Computed values

compound	space group	case	functional	QTAIM charge of the Te atom with the defect in the 0 charge state [e]
ordered Mg0.5Zn0.5Se	P-4m2	Se-site Te (Te_Se), alloy with an ordered atomic arrangement	r²SCAN+rVV10	-1.10